Simulation summary

crystal  symmetry  functional  states at the Fermi level [per eV per atom]
Ru2Y3Zn9  Immm  r²SCAN  0.61